{"compound": "yttrium heptatantalate", "space_group": "P6̄c2, #188", "method": "HSE06", "atomic volume [Å3/atom]": 12.3}
{"compound": "BaB4O7", "space_group": "Pmn21", "method": "HSE06", "calculated Eg [eV]": 8.73}
{"compound": "B₂GeNiO₆", "space_group": "R3̄, #148", "method": "r2SCAN+U", "G [GPa]": 112, "Young's modulus [GPa]": 281}
{"compound": "AlCaIr", "space_group": "Pnma, #62", "system": "spin-orbit: if heavy", "method": "Ziman's formula (on r2SCAN's electron-phonon coupling, with PBEsol's spin-orbit correction)", "temperature coefficient of the phonon-limited resistivity at 300 K (r2SCAN, with any spin-orbit correction) [% per K]": 0.362}
{"compound": "Fe5Ni4Si18", "space_group": "I4/mmm", "method": "r2SCAN", "total magnetic moment per atom [μB/atom]": 0.00}
{"compound": "IrRhS₃", "space_group": "Pca2₁, #29", "method": "HSE06", "calculated Eg [eV]": 1.16}
{"compound": "CuRaRb₂", "space_group": "P3̄m1, #164", "method": "r2SCAN", "atomic volume [Å3/atom]": 61.8}
{"compound": "Al₂GaKP₄Sn(112̄0) slab", "space_group": "P6₃mc, #186", "method": "r2SCAN+rVV10", "surface energy [J/m²]": 1.02}
{"compound": "ReZr₈(0001) slab", "space_group": "R3̄, #148", "method": "r2SCAN", "electron work function [eV]": 3.03}
{"compound": "HfSnO4", "space_group": "Pmc21", "system": "(010) surface", "method": "r2SCAN", "surface energy [J/m²]": 0.89}
{"compound": "Al₂LuO₆Sc", "space_group": "Pmc2₁, #26", "method": "r2SCANh", "total magnetic moment per atom [μB/atom]": 0.00}
{"compound": "As₄CaGa₂Si₂", "space_group": "R3̄m, #166", "method": "r2SCAN+rVV10", "G [GPa]": 32, "Young's modulus [GPa]": 79}
{"compound": "MgNi₃O₇(101̄3) slab", "space_group": "P6₃, #173", "system": "spin-restricted", "method": "r2SCAN", "remark": "may be polar", "surface energy [J/m²]": 1.37}
{"compound": "La2TeI2", "space_group": "R-3m", "method": "r2SCAN+rVV10", "current spin polarization P (majority minus minority) [%]": 0.00, "vF (rms) [10⁵ m/s]": 4.55, "minimum plasma frequency over all directions [eV]": 0.22, "resistivity × mean free path (ρλ) [10⁻¹⁶ Ω m²]": 33.6, "minimum ρλ over the transport axes [10⁻¹⁶ Ω m²]": 22.4, "maximum directional plasma frequency ωp,max [eV]": 3.28}
{"compound": "Bi2PTeI", "space_group": "R3m", "system": "(11-20) surface", "method": "r2SCAN+rVV10", "surface energy [J/m²]": 0.47}
{"compound": "ordered Hg₀.₅Zn₀.₅Te", "space_group": "Ibam, #72", "method": "an optimally tuned hybrid (PBE-based)", "optimally tuned short-range exact-exchange fraction [%]": 30.4, "spread Ω of the Wannier function used in the optimal tuning [Å²]": 3.54}
{"compound": "Sc2SnSe4", "space_group": "R-3m", "method": "r2SCAN+rVV10", "area-normalized exfoliation energy [meV/Å^2]": 17.2}
{"compound": "PbThTe3", "space_group": "Fddd", "system": "(010) surface", "method": "r2SCAN", "surface energy [J/m²]": 0.32}
{"compound": "Co₄S₃Sb₆Sn₃", "space_group": "R3̄, #148", "method": "r2SCAN", "total magnetic moment per atom [μB/atom]": 0.00}
{"compound": "Sr4Pt6O19", "space_group": "I23", "system": "wavelength: 633, thickness: 10", "method": "PBEsol, from the optical spectrum", "intraband plasma frequency [eV]": 0.83}
{"compound": "MnRhSn", "space_group": "P63/mmc", "system": "(10-13) surface", "method": "r2SCAN", "electron work function [eV]": 4.26}
{"compound": "ordered Sc₀.₂₅Al₀.₇₅N", "space_group": "Pmn2₁, #31", "method": "PBEsol's harmonic phonons, and in part a learned potential's expansion of a structure that it relaxed and DFT didn't", "bandgap shift ΔEg due to zero-point motion [meV]": -406, "band gap renormalization at 300 K relative to the static lattice [meV]": -500, "slope of Eg(T) at T ≈ 300 K [meV/K]": -0.573}
{"compound": "C₃Cl₂Zr₄", "space_group": "P3̄m1, #164", "method": "r2SCAN", "atomic volume [Å3/atom]": 16.3}
{"compound": "I₅Nb₃Te₃Ti(111̄) slab", "space_group": "Cm, #8", "method": "r2SCAN+rVV10", "surface energy [J/m²]": 0.35}
{"compound": "CaGd2ThAs4", "space_group": "P2/c", "system": "temperature: 300, mass of: Ca, mass: 173.0", "method": "Boltzmann equation in PET-OMat, on a structure that the potential relaxed and DFT didn't, with Ca's mass set to 173", "MLIP-BTE ⟨κl⟩ at 300 K with one element assigned a different mass [W/m·K]": 6.19, "phonon thermal conductivity κph in the best heat-conducting direction at 300 K with the mass of one atomic species altered (Boltzmann transport, machine learning interatomic potential) [W/m·K]": 6.50, "phonon thermal conductivity κph in the lowest-κ direction at 300 K, from the Boltzmann equation with an ML potential and a modified mass for one element [W/m·K]": 5.90, "κL,max/κL,min at 300 K with the mass of one element altered (MLIP, BTE)": 1.10, "isotopically pure κ_lat at 300 K (orientational average, phonon BTE, machine-learned force field, mass substitution on one element) [W/m·K]": 6.28, "mean relative phonon linewidth at 300 K (BTE, machine-learning potential, one element's mass changed) [%]": 0.72}
{"compound": "Ho₄In₂O₉", "space_group": "Cmc2₁, #36", "system": "wavelength: 213, thickness: 1200, diameter: 40, bias: 3, gap: HSE06, bands: semilocal", "method": "AMSET (on r2SCAN's bands)", "photodiode electron mobility μn [cm²/(V s)]": 81.2, "hole mobility in the photodiode [cm²/(V s)]": 3.4}
{"compound": "Mo2CH", "space_group": "R-3m", "method": "r2SCAN", "E_f [eV/atom]": -0.12}
{"compound": "HgAu2O4", "space_group": "I41/a", "method": "r2SCAN+rVV10", "atomic volume [Å3/atom]": 13.0}
{"compound": "Al₂Co₄MnSc", "space_group": "P4/mmm, #123", "method": "r2SCAN", "B0 [GPa]": 145}
{"compound": "O₇PbTi₃", "space_group": "P2₁/m, #11", "method": "HSE06", "ε_inf": 5.35, "wavenumber of the lowest optical phonon at the Γ point [1/cm]": 50, "frequency of the highest optical mode at the Γ point (LO–TO splitting included) [1/cm]": 931}
{"compound": "BiCaLi₂PbPd₂Y", "space_group": "P4̄m2, #115", "method": "r2SCAN+rVV10", "calculated Eg [eV]": 0.11}
{"compound": "BH₂NO", "space_group": "Cc, #9", "method": "r2SCAN, static, by perturbation theory", "powder average of the second-order non-linear coefficient d at zero frequency [pm/V]": 1.40, "largest zero-frequency second-harmonic coefficient d for co-polarized fields [pm/V]": 2.04}